Computed values

| Formula | Space group | Case | Method | Vacuum work function [eV] | measured |
|---|---|---|---|---|---|
| Zr6ON | R32 | (10-11) surface, ending in Zr over N, Zr and Zr | r2SCAN | 3.1 | - |
| C14 ZrAl2 (10-11) | - | top layer Zr, then ZrAl | r2SCAN | 3.5 | - |
| TaNbC | C2/m | (001) surface, ending in Nb over Nb | r2SCAN | 4.3 | - |
| W2C | P-31m | (0001) surface, ending in 3 W over 2 C | r2SCAN | 5.0 | W2C (phase not stated): work function = 4.58 eV (thermionic emission) |